DFT results

Within r2SCAN+rVV10, a zero-bias (short-circuit) wurtzite GaN(0001) capacitor with two RuO2-terminated SrRuO3(001) contacts (8 cation planes thick, cubic perovskite SrRuO3 strained to fit the film, single domain) (remark: not checked against measurements; an electrode reconstructed; an interface reacted) is found to have an out-of-plane polarization in the film's middle as a share of the bulk's of 97 %.